Computed values

According to optB88-vdW, Bi16Se3 (R-3m, #166) has a density of 8.97 g/cm³, an energy above competing phases of 18 meV/atom and a states at Fermi level of 0.14 per eV per atom. At the r2SCAN+rVV10 level, SnS (tin monosulfide) (P213, #198) shows a density of 4.71 g/cm³, an energy above competing phases of 52 meV/atom and a cohesive energy of 3.74 eV/atom. As measured, SnS (Pnma) has a density of 5.08 g/cm³ (288 to 298 K) and a cohesive energy of 682 kJ/mol (heats of formation). At the r²SCAN level, I3KP2Sr4 (R-3m, #166) shows a density of 3.81 g/cm³, an energy above competing phases of 9 meV/atom and a cohesive energy of 3.53 eV/atom. According to r²SCAN, Zr2WRe3 (R-3) has a density of 14.50 g/cm³, an energy above competing phases of 0 meV/atom, a cohesive energy of 7.35 eV/atom and a states at Fermi level of 0.84 per eV per atom.